Calculations on an O atom (bonded to 3 In and 1 Ga; 2.83 Å from the defect) at interstitial H (charge +1; as a hydroxyl; nearest metals Ga at 2.4 Å, In at 2.5 Å, Ga at 2.6 Å, In at 2.7 Å and Ga at 2.8 Å) in In-Ga-O in the amorphous phase (In:Ga at. ratio 1:2) with HSE06 on r2SCAN geometries (remark: such values missed their lab check; a learned potential made the glass) yield a C_Q(¹⁷O) of 2.97 MHz.